* monoclinic ordered In0.6Al0.4P (100) in C2/m, monoclinic, t_film = 16.2 Å: HSE06 (remark: doubtful) DOS within ~0.2 eV of EF 0.193 states/eV per atom
* monoclinic TaMo2Se6 in Cm, monoclinic: optB88-vdW DOS within ~0.2 eV of EF 0.390 states/eV per atom
* Ti2Co2In in P4/mbm: PBEsol DOS within ~0.2 eV of EF 0.795 states/eV per atom, VRH shear modulus G 65.96 GPa, isotropic Young's modulus in the Voigt–Reuss–Hill (VRH) scheme 174.1 GPa, elastic stiffness coefficient c11 244.7 GPa, elastic stiffness coefficient c12 125.2 GPa, elastic stiffness coefficient c13 112.4 GPa
* cubic ordered Ba0.5Sr0.5 (110) in Fd-3m, cubic, t_film = 10.1 Å: r2SCAN (remark: doubtful) DOS within ~0.2 eV of EF 1.269 states/eV per atom
* NbPd, slab model of the (100) surface, film thickness ~9 Å, plane indexed on the ordered lattice, Hf replacing the outermost Nb atoms: r2SCAN DOS within ~0.2 eV of EF 0.673 states/eV per atom
* L12 YbIn3 (111), t_film = 10.5 Å: LDA (remark: doubtful) DOS within ~0.2 eV of EF 0.681 states/eV per atom
* tetragonal BaAu2 (110) in I41/amd, tetragonal, t_film = 4.7 Å: EV93 (remark: doubtful: the k-mesh, or the interpolation on it, may be too coarse) DOS within ~0.2 eV of EF 0.309 states/eV per atom
* AgZn4 in C2/m, (100) surface, 11.8 Å film: HSE06 DOS within ~0.2 eV of EF 0.224 states/eV per atom